Computed values

formula & symmetry & case & functional & remark & surface energy [J/m²] \\
\hline
Ag$_2$CdSiS$_4$(100) & I$\bar{4}$2m, tetragonal & 8.3 Å film & PET-MAD-S 1.6 (machine-learned potential) & - & 0.8 \\
Fe$_5$Pt$_4$Ni(110) & Pmmm, orthorhombic & 8.6 Å film & EAM (force field) & - & 2.3 \\
AgNi2GaF8 & Cmmm & (100) surface, 10.0 Å film & HISS & doubtful: it includes the strain energy of another functional's geometry & 0.5 \\
Sc$_2$PtSn(010) & P2$_1$/m, monoclinic & 8.8 Å film & HSE06 hybrid DFT & doubtful: it includes the strain energy of another functional's geometry & 1.4 \\
MgTbNi(001) & Cmcm, orthorhombic & 7.9 Å film & DFT (PBEsol) & - & 1.2 \\
Sr$_3$Co$_2$O$_4$Cl$_2$(101) & I4/mmm, tetragonal & 3.8 Å film & DFT-LDA & doubtful: it includes the strain energy of another functional's geometry & 1.2 \\
NbMo$_3$(110) & Fm$\bar{3}$m, cubic & 11.2 Å film & DFT-LDA & doubtful: it includes the strain energy of another functional's geometry & 3.1 \\
ReAl$_{12}$(001) & Im$\bar{3}$, cubic & 11.2 Å film & HSE06 hybrid DFT & doubtful: it includes the strain energy of another functional's geometry & 1.3 \\